Simulation summary

Au3Cu [Pm-3m] (biaxial ε∥ = -2%, (110) plane) was studied in EAM (force field), where its min. optical phonon freq. at Γ (imag. as negative) equals 75.65 cm-1.
Ti4N2PSe [P-6m2] was studied in MACE-MPA-0 (machine-learned potential), where its min. optical phonon freq. at Γ (imag. as negative) equals 127.2 cm-1.
MgHf3N4 [Pm-3m] (+2.4% shear strain between [001] and [110]) was studied in r2SCAN, where its min. optical phonon freq. at Γ (imag. as negative) equals 138.7 cm-1.
RbLiZnS2 [C2/c] was studied in r2SCAN, where its min. optical phonon freq. at Γ (imag. as negative) equals 40.48 cm-1, its mean electronic dielectric constant ε∞ equals 4.011 and its orientationally averaged refractive index in the long-wavelength limit equals 2.003.
Cr3Si [Fm-3m] was studied in PBEsol, where its min. optical phonon freq. at Γ (imag. as negative) equals 186.1 cm-1.
Within MACE-MPA-0 (machine-learned potential), L12-ordered Pt3Ni (under +4.5% shear between [110] and [001]) is found to have a min. optical phonon freq. at Γ (imag. as negative) of 104.1 cm-1.
Within HSE06, In2GaAsSb2 [I-4m2] is found to have a min. optical phonon freq. at Γ (imag. as negative) of 49.83 cm-1.
Within r2SCAN, Ga3N2As [P6_3mc] is found to have a min. optical phonon freq. at Γ (imag. as negative) of 43.11 cm-1.
In2AlNSb2 [P3m1] was studied in HSE06, where its min. optical phonon freq. at Γ (imag. as negative) equals 31.23 cm-1.
V2Si [I4/mcm] was studied in r2SCAN, where its min. optical phonon freq. at Γ (imag. as negative) equals 141.3 cm-1.
B2 TiRu (under uniaxial strain of -3% in the [111] direction) was studied in LDA, where its min. optical phonon freq. at Γ (imag. as negative) equals 230.8 cm-1.
LaAuO2 [R-3m] (biaxial ε∥ = +0.5%, (0001) plane) was studied in BLYP, where its min. optical phonon freq. at Γ (imag. as negative) equals 77.63 cm-1.